Calculated properties

* H interstitial in amorphous Ga-Sn-Zn-O (Ga:Sn:Zn = 1:2:4), mean value over the sites: HISS (remark: a learned potential made the glass; leaves out levels buried in the valence band, so may be too shallow) occupied Kohn-Sham level of H relative to the CBM, charge state -1 -2.85 eV
* amorphous indium magnesium oxide (In:Mg = 5:1 in atomic ratio) with interstitial hydrogen, mean value over the sites: DD-PBE0 (remark: a learned potential made the glass; leaves out levels buried in the valence band, so may be too shallow) occupied Kohn-Sham level of H relative to the CBM, charge state -1 -2.34 eV